Calculated properties

| Compound | Space group | System | Functional | Remark | Substitutional energy [eV] |
|---|---|---|---|---|---|
| LaNi2In | P6_3/mmc, no. 194 | lanthanum-site strontium, on 1 of 8 sublattice sites | HSE06 | doubtful: it includes the strain energy of another functional's geometry | 0.92 |
| Nb2V3Fe | R-3m, no. 166 | iron-site manganese, on 1 of 4 sublattice sites | r²SCAN | - | -0.30 |
| Ge11Si | C2, no. 5 | germanium-site arsenic (site 1 of 6), on 1 of 44 sublattice sites | r²SCAN | doubtful | 0.47 |
| AgCd2GaS2Se2 | Pm, no. 6 | gallium-site aluminum, on 1 of 4 sublattice sites | PET-OMAD-S (machine-learned potential) | - | -0.72 |
| Zr5Al3N | P6_3/mcm, no. 193 | nitrogen-site phosphorus, on 1 of 4 sublattice sites | GAM | doubtful: it includes the strain energy of another functional's geometry | 0.79 |
| pyrite-type PdN2 | - | palladium-site iridium, on 1 of 16 sublattice sites | PET-OMat-S (machine-learned potential) | - | 0.10 |
| Sr3Ga3Ge2TaO14 | P321 | Sn substituting for Ga, 1 in 6 | rMS-RPBEl | doubtful: it includes the strain energy of another functional's geometry | 2.40 |
| Ba2WO5 | Pnma | Mn substituting for W, 1 in 4 | r²SCAN | - | 5.51 |
| NbAu2 | P6/mmm, no. 191 | gold-site cobalt, on 1 of 18 sublattice sites | TPSS | doubtful: it includes the strain energy of another functional's geometry | 0.27 |
| NaCd4As3 | R-3m, no. 166 | cadmium-site magnesium (3-fold site), on 1 of 16 sublattice sites | r2SCAN+SOC | doubtful: it includes the strain energy of another functional's geometry | -1.03 |
| ordered Bi2S0.5Te2.5 | P1, no. 1 | bismuth-site germanium (site 4 of 4), on 1 of 12 sublattice sites | rVV10 | doubtful | 0.54 |
| SrYAgSe3 | Cmcm, no. 63 | selenium-site sulfur (5-fold site), on 1 of 18 sublattice sites | r2SCAN-L | doubtful: it includes the strain energy of another functional's geometry | -0.21 |
| Ti3Ni2Si4 | C2/m, no. 12 | nickel-site cobalt, on 1 of 8 sublattice sites | GGA-PBEsol | - | 0.14 |
| ordered HfS0.5Te1.5 | Pm, no. 6 | tellurium-site arsenic (site 2 of 3), on 1 of 12 sublattice sites | rVV10 | - | 0.85 |
| Nb4NiInC2 | P-6m2 | Pt substituting for Ni, 1 in 4 | r²SCAN | - | -1.19 |
| B-Ta2O5 | C2/c | Bi substituting for Ta, 1 in 8 | r2SCAN+rVV10 | - | 8.22 |